Computed values

- the reaction Rh(EtCp)(cod)* → Rh(cod)* + (EtCp)* on Rh(211), cod: 1,5-cyclooctadiene: r2SCAN+rVV10//rev-vdW-DF2 (remark: the same calculation in rev-vdW-DF2 missed its lab check; an adsorbate's ring lies on the surface, and has nearly left its metal; the barrier may be far too high, as the path may not begin at the reactant's lowest pose; the slab's lower magnetic state isn't used) transition-state energy relative to the adsorbed reactant 0.51 eV
- reaction Ir(C2H4)(acac)* → Ir(acac)* + C2H4* on Ir(100), acac: acetylacetonate: RPBE//rev-vdW-DF2 transition-state energy relative to the adsorbed reactant 1.46 eV